Calculated properties

Calculations on TiRhPtIn (I-4m2, No. 119) with DFT-r2SCAN yield a titanium 3d occupation number per atom of 2.8, a centre of gravity of the occupied Ti 3d states with respect to the Fermi energy of -2.66 eV, a rhodium 4d occupation number per atom of 8.4, a centre of gravity of the occupied Rh 4d states with respect to the Fermi energy of -2.96 eV, a platinum 5d occupation number per atom of 8.9 and a centre of gravity of the occupied Pt 5d states with respect to the Fermi energy of -4.24 eV.
With DFT-r2SCAN, we obtain for Nb14MoPt (P4/mmm, No. 123) a niobium 4d occupation number per atom of 4.2, a centre of gravity of the occupied Nb 4d states with respect to the Fermi energy of -1.77 eV, a molybdenum 4d occupation number per atom of 5.2, a centre of gravity of the occupied Mo 4d states with respect to the Fermi energy of -1.98 eV, a platinum 5d occupation number per atom of 8.7 and a centre of gravity of the occupied Pt 5d states with respect to the Fermi energy of -4.18 eV.